Simulation summary

The (102) surface of ScGeO (P4/nmm) was studied in r2SCAN, where its electron work function equals 3.88 eV.

Rh₂InSi (P4/mmm) was studied in r2SCAN+rVV10, where its surface energy weighted by Wulff facet area fractions equals 1.51 J/m², its percentage of total facet area from the dominant form in the equilibrium morphology equals 42 %, its flatness of the minimum-surface-energy crystal shape equals 1.142, its elongation of the Wulff polyhedron equals 1, its ECS sphericity equals 0.95 and its nanoparticle formation energy (size 5 nm) equals -0.506 eV atom⁻¹.